Calculated properties

According to HSE06@PBE, Rb5H4Cl(001) surface [I4/mmm, no. 139] (t_film = 12.4 Å) has an ionization energy of 4.3 eV. At the GGA-PBEsol level, the (11-20) surface of Cd2SSe [P3m1] (4.2 Å film) shows an ionization energy of 6.0 eV.